crystal & case & method & remark & intrinsic-atomic-orbital (IAO) charge of O (ground state) [e] \\
\hline
HfO$_{2}$/SiO$_{2}$/Si(001) stack with La doping in the dielectric & O atom (bonded to 2 Si at 1.64 to 1.66 Å with an angle of 145°; 1.7 Å from the defect's centre; 0.1 Å into the Si from the Si/SiO2 interface at the channel's upper face) at a Si dangling bond (backed by two Si and one O) (charge 0; spin moment 1 μB; 0.5 Å into the Si from the Si/SiO2 interface at the channel's upper face) in a stack & HSE06 hybrid DFT & one small model of the interface & -0.88 \\